Computed values

crystal	symmetry	theory	result
antifluorite N₂H₈TeBr₆	-	r²SCAN+rVV10	electron DOS effective mass 0.94 m_e; effective density of states in the conduction band at room temperature 2.3e+19 cm^-3; gap to the next-higher conduction band 1.26 eV; valence-band hole effective mass 1.5 m_e; hole density-of-states effective mass 7.3 m_e; VB effective density of states at room temperature 4.9e+20 cm^-3
AgSrTe₂Se₄	No. 121	r²SCAN+rVV10	g(EF) 0.28 per eV per atom